Calculated properties

crystal; space group; method; result
V3AlN; Pm-3m; r²SCAN; "largest atomic moment 0.79 μB; magnetisation 0.00 T; size of the spin polarisation at Fermi level 0.0 %; lead of parallel spins over the best other order -16 meV per magnetic atom"
GaNbTe; I4/mmm; r²SCAN; "largest atomic moment 0.10 μB; magnetisation 0.02 T; size of the spin polarisation at Fermi level 30 %"
MnOF2; Cc; r²SCAN+U; "largest atomic moment 2.31 μB; magnetisation 0.00 T; lead of parallel spins over the best other order -3.6 meV per magnetic atom"
Cs2MnSnCl6; Fm-3m; r²SCAN; "largest atomic moment 4.41 μB; magnetisation 0.00 T; lead of parallel spins over the best other order -9 meV per magnetic atom"